First-principles data

Task: estimate the hybrid DFT (HSE06) result for monoclinic Ca4GeSnTe6 (C2/m) (remark: doubtful: the cell and its end members may not have kept one structure).
Answer: energy of mixing from Ca2SnTe3 and Ca2GeTe3 in the Immm structure 0.580 meV/atom